Within r2SCAN, Os [P6_3/mmc, hexagonal] (in tension along [2-1-10], other stresses relaxed) is found to have a tensile modulus at low strain of 687 GPa.
Pt diffusion by exchange with a vacancy in AlIr [Pm-3m, cubic] (on Al's site, paired with a vacancy of Al) was studied in r2SCAN (remark: not checked against measurements; the ideal crystal is unstable in this method; an upper bound; activation energies built on it missed their lab check), where its E_m (3D) equals 2.65 eV and its highest transition-state energy among the impurity hops, referenced to the ground-state impurity–vacancy complex equals 1.39 eV.
substitutional Si on the Cu site at the coincidence-site interface of Al-terminated θ-CuAl2(001) and Ta-terminated WC-structured TaN(0001) (substituting on the most compressed Cu site, one solute atom per 1.08 nm², matched at 3:15 surface cells, rotated by 15°, TaN strained by 0.1% and -3.7%) was studied in r2SCAN (remark: not checked against measurements; an idealized interface, with no sites tried inside the TaN), where its energy change on moving the solute from a substitutional site in bulk CuAl2 to the segregation site equals -0.20 eV.
Within PBEsol, CdS [F-43m, cubic] (in tension along [110], other stresses relaxed) is found to have a σ_true at 1% tensile strain of 0.51 GPa, a σ_true at 2.5% tensile strain of 1.25 GPa, a σ_true at 5% tensile strain of 2.41 GPa, a σ_true at 7.5% tensile strain of 3.47 GPa, a σ_true at 10% tensile strain of 4.42 GPa and a σ_true at 12.5% tensile strain of 5.20 GPa.
Within r²SCAN+rVV10, initially bare α-Al2O3(1-102), after replacing 8.2 O per nm² by S (1.22 nm² cell) (remark: a rebuilt layer, which a real surface needn't reach) is found to have a number of broken back bonds per cell of 23.
Within ωB97M-V//ωB97X-D3(BJ), the oxidative addition IrH(PF3)3(g) + HCl(g) → IrH2Cl(PF3)3(g) (remark: this method missed its lab check on transition metals' reaction enthalpies) is found to have a ΔH_r(T = 298 K) of -120.3 kJ mol⁻¹, a Δ_rG(100 °C, 1 bar) of -62.5 kJ mol⁻¹, a Δ_rG(200 °C, 1 bar) of -46.4 kJ mol⁻¹, a Δ_rG(300 °C, 1 bar) of -30.2 kJ mol⁻¹ and a Δ_rG(400 °C, 1 bar) of -14.0 kJ mol⁻¹.
Within r²SCAN on HSE06 geometries, Si on N's site next to Si on N's site in β-Si3N4 [P63/m] (charge +1, spin 1/2, on the N site with 3 Si at a mean 1.73 Å and the N site with 3 Si at a mean 1.73 Å, about C3 symmetry, nucleus: N with 3 Si at 1.78 Å, 5.29 Å from the atom with the most spin) (remark: this charge is never the stable one; in a test radical the isotropic part was over 25% off the all-electron value) is found to have a ¹⁴N isotropic hyperfine coupling constant of 9.70 MHz and a ¹⁴N anisotropic hyperfine constant b (A∥ = a + 2b) of 3.57 MHz.
Mo(C6H6)2 adsorbed on Si-terminated tetragonal MoSi2(112) precovered with 19.4 Mo per nm² (1.65 nm² cell) was studied in optB88-vdW//rev-vdW-DF2 (remark: the same calculation in rev-vdW-DF2 missed its lab check on clean surfaces; the surface itself rearranges; an adsorbed state may be short-lived; it binds differently on the clean surface), where its adsorption energy penalty vs. the clean surface (positive = weaker binding) equals -5.19 eV.
Within HSE06 on r²SCAN geometries, an O atom (neighbours Ga at 1.86 Å (which has 4 O), Ga at 1.90 Å (4 O), Ga at 1.92 Å (2 O); 2.77 Å from the defect) at an O vacancy holding one H (charge 0; as H on metal; the missing O was bonded to 2 Ga and 1 Zn; nearest metals Zn at 1.7 Å, Ga at 2.1 Å, Ga at 2.5 Å, Ga at 3.0 Å and Ga at 3.2 Å) in a-Ga-Zn-O (cation ratio Ga:Zn = 2:1) (remark: a learned potential made the glass; it may ionize in a larger cell; this form is never the stable one in HSE06) is found to have a site-projected s spin magnetisation (PAW sphere) of 0.007 electrons and a p-projected spin density integrated over the atomic PAW sphere of 0.040 electrons.
Within PBEsol on HSE06 geometries, Al on Zr's site next to F on O's site in HfZrO4 [Pc] (polar orthorhombic phase, Hf and Zr in alternate (001) planes, charge -1, spin 1/2, on the O site with 1 Hf and 2 Zr at a mean 2.11 Å, about C1 symmetry, nucleus: Zr with 6 O at 2.08 to 2.44 Å and 1 F at 2.47 Å, with the most spin) (remark: not checked against measurements) is found to have an e²qQ/h (⁹¹Zr) of -31.1 MHz.
Interstitial O in beta-Ga2O3 [C2/m] (net spin 1 μB at charge -1 and 0 μB at charge -2, in a metastable form at charge -2) was studied in DD-r²SCAN (remark: one charge is never the lowest (negative U); one vibration describes it poorly; such barriers missed their lab check, and real ones can be far lower), where its classical activation energy for electron capture at charge -1, from the CC diagram equals 0.11 eV and its electron capture barrier from Marcus theory (initial charge state -1) equals 0.04 eV.
Within LAK on r²SCAN geometries, a Zn atom (bonded to 4 O at 1.94 to 2.05 Å) in a-Ga-Zn-O (cation ratio Ga:Zn = 1:1) (defect-free, quenched sample 8) (remark: such values missed their lab check; a learned potential made the glass) is found to have a ⁶⁷Zn C_Q of 19.3 MHz.